Q: What does r2SCAN meta-GGA give for a 2D form of GeSSe (at the lattice parameters of SnSSe) (remark: doubtful)?
A: The valence band maximum below the vacuum level is 7.0 eV.

Q: What does AM05 give for a 2D form of WSSe (remark: doubtful)?
A: The valence band maximum below the vacuum level is 5.1 eV.

Q: What does HSE06 hybrid DFT give for a 2D form of HfSTe (remark: doubtful)?
A: The valence band maximum below the vacuum level is 4.7 eV.

Q: What does HSE06@PBE give for a sheet of As4P3I3 (+4% biaxial strain in its plane) (remark: doubtful)?
A: The valence band maximum below the vacuum level is 5.7 eV.

Q: What does r2SCAN meta-GGA give for a 2D form of ScTeCl?
A: The valence band maximum below the vacuum level is 7.3 eV.

Q: What does r2SCAN meta-GGA give for a sheet of Hf3ZrSe8?
A: The valence band maximum below the vacuum level is 5.9 eV.

Task: estimate the DFT (PBEsol) result for a 2D form of BiSbSe3 (uniaxial strain of +2% parallel to the shortest primitive vector, no Poisson relaxation).
Answer: valence band maximum below the vacuum level 5.7 eV

Q: What does PBE+D3(BJ) give for a 2D form of BiSb3S6?
A: The valence band maximum below the vacuum level is 5.9 eV.

Q: What does DFT (PBE) give for a sheet of Ga2SeS (remark: doubtful)?
A: The valence band maximum below the vacuum level is 6.1 eV.

Task: estimate the HSE06@PBE result for a sheet of SnPtS4 (+3.6% biaxial strain in its plane).
Answer: valence band maximum below the vacuum level 6.9 eV

Q: What does DFT (PBE) give for a 2D form of Bi3SbTe6 (uniaxial Δa/a0 = -1.2%, with a the shortest lattice vector)?
A: The valence band maximum below the vacuum level is 5.2 eV.

Q: What does r2SCAN meta-GGA give for a 2D form of ordered InSe0.5S0.5 (+1.2% equibiaxial in-plane strain) (remark: doubtful)?
A: The valence band maximum below the vacuum level is 6.4 eV.